First-principles data

| crystal | method | remark | lowest hopping diffusion barrier [eV] |
|---|---|---|---|
| single K atom adsorbed on Cu(100) | RPBE | the same calculation in r2SCAN+rVV10 missed its lab check on barriers; the saddle is unconfirmed | 0.032 |
| single Ru adatom on Ru(0001) with a 3:1 Ru:Ti mixed surface layer | RPBE | not checked against measurements; the added element's arrangement is assumed | 0.645 |
| a single Ru adatom on W(110) with Mn in a quarter of its top layer | r²SCAN+rVV10 | not checked against measurements; the added element's arrangement is assumed | 1.048 |
| a single Mo adatom on Mo(110) with Zr in a quarter of its top layer | DFT (PBEsol) | not checked against measurements; the added element's arrangement is assumed | 1.829 |
| a single Ru adatom on Ta(110) with Zr in a quarter of its top layer | r²SCAN+rVV10 | not checked against measurements; the slab's magnetism may be an artefact; the added element's arrangement is assumed | 1.389 |